DFT results

HSE06 run on Hf2TeSe in Pc finished: mixing enthalpy with respect to I41md HfSe and I41md HfTe = 62.99 meV atom⁻¹